Calculated properties

- NiAs-type MoN (space group P63/mmc), -1.2% uniaxial strain along [0001]: LDA calculated electronic band gap 0.00 eV [measured: unstrained MoN (phase not stated): band gap 0 eV (a metal, no gap)]
- MgZn2S2Se (space group Imm2): PET-MAD-S 1.6 (machine-learned potential) heat of formation -1.16 eV/atom
- SrSi2 (space group P6/mmm): PBE+D3(BJ) calculated electronic band gap 0.00 eV [measured: SrSi2 (SrSi2 type, P4332): band gap 0.04 eV (thermal gap from carrier density at 180-300 K, Hall carrier density)]
- SrAlGeH (space group P3m1): PBEsol heat of formation -0.54 eV/atom